Computed values

Q: What does BEEF-vdW give for HfTiCu4Al2 [P-6m2]?
A: The heat of formation is -0.25 eV/atom.

Q: What does PET-OMat-S (machine-learned potential) give for MoV₃C₄ [Pmm2]?
A: The heat of formation is 0.17 eV/atom.

Task: estimate the PET-MAD-S 1.6+D3(BJ) (machine-learned potential) result for Sb4S2TeSe3 [Pm].
Answer: heat of formation -0.28 eV/atom

Q: What does r2SCAN meta-GGA give for Sc₈Zr₂ZnIn [I4/mmm]?
A: The heat of formation is -0.14 eV/atom.

Task: estimate the DFT-LDA result for TiPdAg₂ [Pmmn] (remark: doubtful: it includes the strain energy of another functional's geometry).
Answer: heat of formation -0.22 eV/atom

Task: estimate the vdW-DF-cx result for WNbGeSi3 [P4/mmm].
Answer: heat of formation -0.38 eV/atom

Task: estimate the r2SCAN+SOC result for Mg₂Y₃Zn [P-3m1].
Answer: heat of formation -0.19 eV/atom

Task: estimate the r2SCAN meta-GGA result for ordered Cu₂Si₀.₅Ge₀.₅Se₃ [Cm].
Answer: heat of formation -0.32 eV/atom

Q: What does DFT (PBEsol) give for Rb₂TeBr₄ [I4/mmm]?
A: The heat of formation is -1.27 eV/atom.

Q: What does DFT (PBEsol) give for Sc₂NbVO₇ [Cm]?
A: The heat of formation is -3.00 eV/atom.

Q: What does TM give for ZrTiGe [P-62m] (remark: doubtful: it includes the strain energy of another functional's geometry)?
A: The heat of formation is -0.88 eV/atom.

Task: estimate the DFT (PBEsol) result for LiIrTe2 [R-3m].
Answer: heat of formation -0.40 eV/atom